Computed values

* ZnInGaO4 [R3m], Au on In's site: DD-RSH-CAM most positive stable charge state 2 e
* low quartz (silica), (C<sub>Si</sub> + V<sub>O</sub>) complex, charge +1, spin 1/2, about C1 symmetry, nucleus: Si with 3 O at 1.62 Å, with the most spin: DD-PBE0 on HSE06 geometries (remark: this charge is never the stable one; the isotropic part lacks core polarization) ²⁹Si isotropic hf coupling (A<sub>xx</sub> + A<sub>yy</sub> + A<sub>zz</sub>)/3 -1102 MHz, anisotropic HF interaction constant b for ²⁹Si (defined by A∥ = a + 2b) -57.9 MHz